DFT results

LAK on r2SCAN geometries predicts that a Ga atom (bonded to 4 O; 3.55 Å from the defect) at an O vacancy holding two H (charge +2; as one H on metal and a hydroxyl; the missing O was bonded to 2 Ga and 1 Zn; nearest metals Ga at 2.0 Å, Zn at 2.1 Å, Ga at 2.5 Å, Ga at 3.1 Å and In at 3.4 Å) in amorphous InGaZnO4 (remark: such values missed their lab check; a learned potential made the glass) has a quadrupole coupling C_Q of ⁷¹Ga of 19.7 MHz.